Simulation summary

Compound	Symmetry	Case	Method	Remark	Result
2H-WSe2	-	N dopant on a Se site adjacent to an interstitial H atom, 2H polytype, at the measured lattice, charge 0, C3v symmetry, local vibrational mode: the 5th highest of 5, mostly of atoms other than the defect's H and N, in a phonon gap	DFT (r2SCAN)	-	mode KE fraction on one W at 2.10 Å from defect N (max. of 3 values) 0.25; kinetic energy fraction of the mode localized on the 2nd largest contributor of the 3 W neighbors at 2.10 Å from the defect N 0.20; fraction of the mode's kinetic energy on a W atom 2.10 Å from the defect's N atom (3rd largest fraction among 3 such atoms) 0.19
low quartz (SiO2)	-	S_{i} diffusion, path: the lowest for long-range travel along one line, charge -2	hybrid DFT (HSE06)	not checked against measurements	E_mig 0.46 eV
amorphous InGaZnO4	-	O atom (bonded to 1 In and 2 Ga at 1.82 to 2.19 Å), defect-free, quenched sample 7	DFT (r2SCAN)	such values missed their lab check; a learned potential made the glass	¹⁷O quadrupole coupling constant (C_Q) 4.97 MHz; electric field gradient asymmetry parameter 0.64
reaction Co(acac)* → Co(CH3C(O)CHC(CH2)O)* + H* on Co/Si-terminated CoSi(100)	-	acac: acetylacetonate	rev-vdW-DF2	-	TS C···H distance (bond cleavage) 1.56 Å; imaginary frequency of the transition state (magnitude, rigid slab) 649 1/cm; net Bader charge of the adsorbate at the transition state -1.06 e; ZPVE correction to the forward barrier height -0.12 eV
(0001) face of ruthenium with 25% of its hcp hollows filled by oxygen in a 2×2 superstructure	-	C atom (in C11H13Hf; bonded to H, 2 C and Hf; one of 10 alike) of reacted HfCp2Me2 (split into C11H13Hf (on O) and CH3 (on Ru)), adsorbed at a surface density of 0.99 × 10¹⁴ per cm²	r2SCAN+rVV10	other products may be lower	C-H bond distance 1.08 Å; d_min(C–C) 1.41 Å; maximum bond distance r_max(C–C) 1.42 Å; C-Hf bond distance 2.53 Å; z coordinate relative to the highest non-hydrogen atom of the slab without adsorbate 3.3 Å
bcc Mo with interstitial C at its asymmetric 48.9° Σ51 grain boundary (1 -4 0)/(-10 -2 7)	-	rank 117 among 123 sites, lowest MLIP energy first, solute density 0.81 nm⁻²	r2SCAN + Landauer transport	this method missed its lab check on pure metals' clean boundaries	excess specific resistance relative to the clean boundary 0.034 fΩ m²; areal resistance 1.05 fΩ m²; electron reflection coefficient R (mean), (1 -4 0) side incidence 57.2 %; electron reflection coefficient R (mean), (-10 -2 7) side incidence 55.0 %; area-normalised Landauer conductance, G/A 0.5327 ×10¹⁵ S/m²
gas-phase silylation reaction TaF5 + SiH2Cl2 → Ta(SiHCl2)F4 + HF	-	-	transition-state theory with Eckart tunneling on PW6B95-D3(BJ)//ωB97X-D3(BJ)	not checked against measurements	log10 rate constant (cm3 molecule-1 s-1, 100 °C, high-P limit) -38.0; log10 rate constant (cm3 molecule-1 s-1, 200 °C, high-P limit) -33.0; log10 rate constant (cm3 molecule-1 s-1, 300 °C, high-P limit) -29.7; log10 rate constant (cm3 molecule-1 s-1, 400 °C, high-P limit) -27.4
GaAs	F-43m	C_Ga at the perfect screw dislocation, Burgers vector 1/2⟨110⟩, line along ⟨110⟩, core structure: glide set, reconstructed with a double period, one defect per 16.0 Å of line	DFT (r2SCAN)	-	d_NN(C) at the dislocation core, q = +1 1.88 Å; Löwdin charge on C at the dislocation core in charge state +1 -0.62 e; distance r from the core center, most stable site, charge state +1 1.4 Å; ΔV/V (Voronoi) of its most favorable site in the clean core (q = +1) 5.5 %
rutile TiO2	P42/mnm	Al on Ti's site, charge +1, spin 1, about Cs symmetry	r2SCAN on HSE06 geometries	-	summed spin population Σρ(Al) -0.01 electrons; summed spin population Σρ(O) 2.13 electrons; summed spin population Σρ(Ti) -0.12 electrons
Si(OSiH3)3–CH3 + H3PO4 (aqueous Si–C cleavage, low-k organosilicate cluster model)	-	extra explicit H2O: 3, etchant: 1 mol/L, pathway: direct, no adduct	ωB97M-V/SMD//B3LYP-D4	this method missed its lab check; the change with temperature is unreliable	maximum Gibbs energy rise from the reactants or any minimum to a later transition state at 80 °C 206.6 kJ mol⁻¹; log₁₀(k_TST/s⁻¹) per bond (80 °C, [etchant] = 1 M) -17.7; maximum Gibbs energy rise from the reactants or any minimum to a later transition state at 160 °C 224.7 kJ mol⁻¹; log₁₀(k_TST/s⁻¹) per bond (160 °C, [etchant] = 1 M) -14.1
gaseous Co(CO)(NO)(PH3)⁻	-	doublet, anion of: carbonyl(nitrosyl)(phosphine)cobalt	ωB97X-D3(BJ)	-	Co–C interatomic distance 1.748 Å; Co–N interatomic distance 1.716 Å; Co–P interatomic distance 2.116 Å; C–Co–N angle 138 deg; C–Co–P angle 98 deg; N–Co–P angle 123 deg
gaseous RuH2(CO)	-	name: carbonyldihydridoruthenium	ωB97X-D3(BJ)	-	charge on the Ru atom from Hirshfeld population analysis (HPA) 0.32 e; net charge on each H atom from Hirshfeld population analysis -0.09 e; net Hirshfeld charge on coordinated CO -0.14 e
gaseous BMe(OEt)	-	name: ethoxo(methyl)boron	PBE0-D3(BJ)//ωB97X-D3(BJ)	not checked against measurements	IE_v 7.36 eV; adiabatic ionisation energy 5.64 eV; AEA 0.00 eV; vertical detachment energy (VDE) of the anion 0.28 eV
F/Si(100)-(2×1) (two F per dimer, one on each atom)	-	one impact of a neutral 15 eV Ar atom, incident along the normal, on a line that passes 1.31 Å from Si 2.5 Å below the top and 0.63 Å from Si 3.9 Å below the top, slab at 0 K, depths below the host's highest atom, negative above it	r2SCAN molecular dynamics	one trajectory, not a mean	instantaneous separation r between the projectile and its nearest neighbour at 48.8 fs 2.66 Å; instantaneous separation r between the projectile and its nearest neighbour at 57.7 fs 2.28 Å; instantaneous separation r between the projectile and its nearest neighbour at 68.5 fs 1.97 Å; instantaneous separation r between the projectile and its nearest neighbour at 82.6 fs 2.27 Å; instantaneous separation r between the projectile and its nearest neighbour at 157.6 fs 2.81 Å; instantaneous separation r between the projectile and its nearest neighbour at 211.6 fs 2.54 Å
In-Ga-Zn oxide (amorphous, 2:1:1 metal atomic ratio)	-	Ga atom (bonded to 5 O at 1.89 to 2.00 Å), non-defective cell, melt-quench realization 3	DFT (r2SCAN)	such values missed their lab check; a learned potential made the glass; the sign means little, as η is near 1	⁷¹Ga quadrupolar coupling constant C_Q -12.2 MHz; electric field gradient asymmetry parameter 0.92
CH3CH2OH adsorbed on Cu(111)	-	-	rev-vdW-DF2	this method missed its lab check	adsorption energy (negative values indicate binding) -0.48 eV; formation energy relative to CH4(g), H2O(g) and H2(g) 1.18 eV